Simulation summary

water attack on the Si–O bond in SiF3–OGe(OH)3, aided by H3PO4, in aqueous solution, a cluster representing oxide on SiGe, 3 added explicit waters, c(etchant) = 1 mol/L, along the associative path by PBE0-D3(BJ)/SMD//B3LYP-D4 (remark: this method missed its lab check) → Gibbs energy change from the separated reactants to the fifth intermediate (adduct) at 25 °C 24.5 kJ/mol